Simulation summary

Formula & Space group & Case & Functional & Remark & Longitudinal wave speed c$_L$ in a polycrystal [km/s] & Isotropic aggregate V$_S$ [km/s] & Debye temperature derived from elastic moduli [K] & measured \\
\hline
wurtzite GaAs & P6$_3$mc, #186 & - & PBE+D4 & - & 4.884 & 2.825 & 329.7 & GaAs (F-43m): transverse speed of sound = 3.35 km/s (300 K), Debye temperature = 360 K (300 K); GaAs (cubic, F-43m): longitudinal speed of sound = 5.2 km/s \\
PdCd$_3$ & Pm$\bar{3}$m, #221 & - & PET-MAD-S 1.6 (machine-learned potential) & - & 3.430 & 1.549 & 196.2 & - \\
Pt & Fm-3m & - & SevenNet-l3i5 (machine-learned potential) & - & 3.963 & 1.660 & 223.1 & longitudinal speed of sound = 3.96 km/s (polycrystal, 293 K), transverse speed of sound = 1.76 km/s, Debye temperature = 225 K (fcc, 298 K) \\
MoNbCo$_4$ & F$\bar{4}$3m, #216 & - & MACE-MPA-0 (machine-learned potential) & - & 5.655 & 2.687 & 388.8 & - \\
V3Sb7 & Im-3m & - & SevenNet-0 (machine-learned potential) & - & 3.608 & 1.626 & 193.5 & - \\
Sr3AsCl3 & Pm-3m & - & PET-OMat-S+D3(BJ) (machine-learned potential) & - & 4.425 & 2.603 & 271.6 & - \\
B1 CrN & - & - & MACE-MPA-0 (machine-learned potential) & not the ground state & 5.554 & 2.433 & 398.5 & - \\
ScAlO3 & Pm-3m & - & MACE-MPA-0 (machine-learned potential) & - & 9.598 & 5.480 & 853.5 & ScAlO3 (perovskite, Pnma): longitudinal speed of sound = 10.08 km/s (isotropic aggregate), transverse speed of sound = 5.72 km/s (isotropic aggregate value) \\
InAl5As6 & Pmm2 & - & DFT (PBEsol) & - & 5.387 & 3.011 & 347.8 & - \\
MgCuAl$_4$O$_8$ & F$\bar{4}$3m, #216 & - & SevenNet-l3i5 (machine-learned potential) & - & 8.520 & 4.189 & 655.4 & - \\
SnS2O6 & Pa-3 & - & SevenNet-l3i5 (machine-learned potential) & - & 4.712 & 2.644 & 351.8 & - \\
AlN & - & - & DFT (PBE) & - & 10.54 & 6.119 & 917.2 & longitudinal speed of sound = 11 km/s, transverse speed of sound = 6.27 km/s (ceramic, hot pressed, 1% porosity), Debye temperature = 1150 K (298 K) \\
B2 IrAl & - & - & DFT (PBE) & - & 5.245 & 2.675 & 372.2 & - \\
NiSiAs & F$\bar{4}$3m, #216 & - & MACE-MPA-0 (machine-learned potential) & doubtful: the cell is unstable against strain in DFT & 5.040 & 1.690 & 229.9 & - \\
cubic perovskite SrNbO$_3$ & Pm$\bar{3}$m, #221 & - & PET-OMat-S (machine-learned potential) & - & 6.882 & 3.583 & 499.2 & - \\
cubic perovskite CaSnO3 & Pm-3m & - & CHGNet 0.3.0 (machine-learned potential) & - & 7.399 & 3.716 & 521.7 & CaSnO3 (orthorhombic, Pnma): longitudinal speed of sound = 6.97 km/s (polycrystal), transverse speed of sound = 4.02 km/s (polycrystal) \\
L12 Pt$_3$Pb & - & - & CHGNet 0.3.0 (machine-learned potential) & - & 3.349 & 1.063 & 138.5 & - \\
KNaGeF$_6$ & F$\bar{4}$3m, #216 & - & PET-MAD-S 1.6+D3(BJ) (machine-learned potential) & - & 4.790 & 2.691 & 365.5 & - \\
TiN & Fm-3m & on the lattice of ZrN & MACE-MPA-0 (machine-learned potential) & - & 6.468 & 3.848 & 550.4 & unstrained TiN (B1, Fm-3m): Debye temperature = 636 K (calorimetric, computed per mole of metal atoms, not per mole of all atoms, low-temperature specific heat) \\
W$_3$Ni & Pm$\bar{3}$m, #221 & - & MACE-MPA-0 (machine-learned potential) & - & 4.716 & 2.073 & 285.0 & - \\
Cu & Fm-3m & - & PET-MAD-S 1.6 (machine-learned potential) & - & 4.554 & 2.192 & 325.5 & longitudinal speed of sound = 5 km/s (298 K), transverse speed of sound = 2.27 km/s (approximate), Debye temperature = 344 K (fcc, 0 K, from elastic constants) \\
rock-salt ZnS & Fm-3m & - & PET-OMAD-S (machine-learned potential) & - & 5.469 & 3.091 & 408.0 & ZnS (phase not stated): Debye temperature = 315 K (calorimetric, limit T to 0 K); ZnS (sphalerite, F-43m): longitudinal speed of sound = 5.38 km/s (isotropic polycrystal average), transverse speed of sound = 2.56 km/s (mean value for mineral) \\
Ba$_2$PbTiO$_6$ & Fm$\bar{3}$m, #225 & - & SevenNet-l3i5 (machine-learned potential) & - & 5.830 & 3.300 & 445.6 & - \\
cubic LaAlO$_3$ & - & - & SevenNet-l3i5 (machine-learned potential) & - & 7.359 & 4.202 & 623.9 & - \\